{"formula": "TiWNi2", "sg": "P4/mmm", "case": "(110) surface, 7.5 Å film", "xc": "r²SCAN+rVV10", "remark": "doubtful: it includes the strain energy of another functional's geometry", "γ_surf [J/m²]": 2.81}